1. AlAs, W substituting for Al, charge state +1, 2 unpaired electrons: HSE distance from W to As (the 4 nearest As) 2.46 Å, stretching force constant between W and As (the 4 nearest As) 9.6 eV/Å²